DFT results

* methylated a-SiO2 representing SiOCH, with surface densities of 2.8 nm⁻² for Si-CH3 and 1.4 nm⁻² for OH, acetone adsorbed, 1.45 nm² surface unit cell, gas-phase pressure of 10 Pa: transition-state theory on optB88-vdW//r2SCAN+rVV10 (remark: not checked against measurements; one patch of a glass that a learned potential made; the slab may have a lower form) log10 of the equilibrium fractional coverage by the intact molecule, ignoring reactions (250 °C) -4.0
* bare Cu(111) surface, bis(ethylcyclopentadienyl)ruthenium adsorbed, 0.88 nm² surface unit cell, gas-phase pressure of 10 Pa: transition-state theory on r2SCAN+rVV10 log10 of the equilibrium fractional coverage by the intact molecule, ignoring reactions (250 °C) -2.4
* a-HfO2 slab with 6.7 surface OH per nm², pyrrole adsorbed, 1.19 nm² surface unit cell, gas-phase pressure of 10 Pa: transition-state theory on rev-vdW-DF2//r2SCAN+rVV10 (remark: not checked against measurements; one patch of a glass that a learned potential made) log10 of the equilibrium fractional coverage by the intact molecule, ignoring reactions (250 °C) -6.5
* bare W(110) surface, (cyclopentadienyl)tris(dimethylamido)hafnium adsorbed on a full inhibitor layer of benzotriazole (bound by benzotriazole → C6H5N3*; 2.0 per nm²), less one molecule per cell,, 1.48 nm² surface unit cell, gas-phase pressure of 10 Pa: transition-state theory on optB88-vdW//r2SCAN+rVV10 (remark: not checked against measurements; with estimated vibrations) log10 of the equilibrium fractional coverage by the intact molecule, ignoring reactions (250 °C) -0.3
* bare Ru(0001), bis(cyclopentadienyl)ruthenium adsorbed on a full inhibitor layer of acetylacetone (enol) (bound by Hacac → C5H7O2* + ½ H2; 2.5 per nm²), less one molecule per cell,, 1.57 nm² cell, gas at 10 Pa: transition-state theory on optB88-vdW//r2SCAN+rVV10 (remark: not checked against measurements; with estimated vibrations) log10 of the equilibrium fractional coverage by the intact molecule, ignoring reactions (250 °C) -4.8
* amorphous Si3N4 with 4.3×10¹⁴ cm⁻² NH2 and 4.3×10¹⁴ cm⁻² NH, (1-ethyl-1,4-cyclohexadiene)(ethylbenzene)ruthenium adsorbed on a full inhibitor layer of acetylacetone (enol) (bound by Hacac + NH2* → C5H7O2* + NH3; 3.4 per nm²), less one molecule per cell,, 1.16 nm² surface unit cell, gas-phase pressure of 10 Pa: transition-state theory on r2SCAN+rVV10 (remark: not checked against measurements; one patch of a glass that a learned potential made; the slab has a lower form; with estimated vibrations) log10 of the equilibrium fractional coverage by the intact molecule, ignoring reactions (250 °C) -7.9
* a-Al2O3 slab with 7.2 surface OH per nm², bis(ethylcyclopentadienyl)ruthenium adsorbed on a full inhibitor layer of acetylacetone (enol) (bound by Hacac + OH* → C5H7O2* + H2O; 3.6 per nm²), 1.11 nm² surface unit cell, gas-phase pressure of 10 Pa: transition-state theory on rev-vdW-DF2//r2SCAN+rVV10 (remark: not checked against measurements; crowded by its periodic images; one patch of a glass that a learned potential made; the slab has a lower form; with estimated vibrations) log10 of the equilibrium fractional coverage by the intact molecule, ignoring reactions (250 °C) -8.8
* bare (100) face of TiN, tricarbonyl(2,3-dimethylbutadiene)ruthenium adsorbed on a full inhibitor layer of bis(dimethylamino)dimethylsilane (bound by SiMe2(NMe2)2 → SiC4H12N* + C2H6N*; 1.1 per nm²), less one molecule per cell,, 1.78 nm² surface unit cell, gas-phase pressure of 10 Pa: transition-state theory on r2SCAN+rVV10 (remark: not checked against measurements; with estimated vibrations) log10 of the equilibrium fractional coverage by the intact molecule, ignoring reactions (250 °C) -0.2
* Cu2O(100) with 5.6 bridging OH/nm² (model of native copper oxide), MoOCl4 adsorbed, 1.43 nm² surface unit cell, gas-phase pressure of 10 Pa: transition-state theory on HSE06-D3(BJ)//r2SCAN+rVV10 (remark: not checked against measurements; an electron probably moves on adsorption; its electronic state is in doubt) log10 of the equilibrium fractional coverage by the intact molecule, ignoring reactions (250 °C) 0.0